DFT results

LDA on r2SCAN+rVV10 geometries gives an m-HfO2 (111) slab in vacuum (P21/c, 6 cation layers) (bare, defects per 49 Å²: 2 Gd on Hf and 1 V_O, dopant position: cation layer 2 (surface = 1)) (remark: the same calculation in r2SCAN+rVV10 missed its lab check) a segregation energy E_seg relative to the centre of the film (negative if favourable) of -0.593 eV per Gd.